compound & symmetry & theory & hole mass (in the ab plane) [m_e] & hole mass (along c) [m_e] \\
\hline
Nd3MnAlS7 & P63, hexagonal & r2SCAN & 2.8 & 2.4 \\